Computed values

unsupported (10-10) nanosheet of 6 cation layers taken from the wurtzite polymorph of ZnO (P6_3mc), 2×1 cell, bare by PBEsol on r2SCAN+rVV10 geometries (remark: not checked against measurements) => γ_surf (mean of both faces) 1.0 J/m^2, energy above the bulk wurtzite phase (P63mc) 174.7 meV per cation, absolute electrostatic potential energy difference between the vacuum regions on either side of the slab 0.01 eV
freestanding (110)-oriented film of rocksalt GaN (Fm-3m, 3 cation layers thick), bare by r2SCAN on r2SCAN+rVV10 geometries (remark: not checked against measurements; unsure, as the film's gap is nearly or fully closed in r2SCAN+rVV10) => γ_surf (mean of both faces) 2.4 J/m^2, energy above the bulk wurtzite phase (P63mc) 2167.3 meV per cation, absolute electrostatic potential energy difference between the vacuum regions on either side of the slab 0.00 eV
a free-standing (001) film of 6 cation layers cut from monoclinic (P21/c) Hf0.5Zr0.5O2, Hf and Zr in alternate planes, with 4 H2O taken up on each face per 27 Å² cell by one-shot HSE06 on r2SCAN+rVV10 orbitals and geometries (remark: the same calculation in r2SCAN+rVV10 missed its lab check) => γ_surf (mean of both faces, relative to the crystal and free H2O at 0 K) -0.6 J/m^2, [E(slab + n H2O) − E(bare slab) − n E(H2O)]/n -0.881 eV
freestanding (01-12)-oriented α-Al2O3 (corundum structure, R-3c) film 10 cation layers thick, indexed on a 4.8 × 4.8 × 13.0 Å cell, bare by PBEsol on r2SCAN+rVV10 geometries (remark: not checked against measurements) => γ_surf (mean of both faces) 1.8 J/m^2, energy relative to the bulk α (corundum, R-3c) phase 278.6 meV per cation, absolute electrostatic potential energy difference between the vacuum regions on either side of the slab 0.00 eV